DFT results

| formula | symmetry | theory | remark | reciprocal of the direction-averaged inverse hole effective mass [m_e] |
|---|---|---|---|---|
| Y3ScO6 | R-3 | WC | doubtful | 1.449 |
| Sn2Si5C | I-4 | DFT (PBEsol) | doubtful: the gap is so narrow that the bands may be inverted | 0.274 |